At the DFT-r2SCAN level, Pt2SnY2 (space group P4/mbm) shows a ΔHf of -1.21 eV atom⁻¹. According to DFT-PBEsol, Np2Pt3Si4 (space group Cmcm) has a ΔHf of -0.64 eV atom⁻¹. According to r²SCAN+U, FeKO8Se2 (space group C2/m) has a ΔHf of -1.24 eV atom⁻¹. Experiment gives AlAsO4 (P3121) a formation enthalpy of -1431.1 kJ/mol (298.15 K). According to DFT-PBE, AlAsO4 (space group P2/c) has a ΔHf of -1.88 eV atom⁻¹.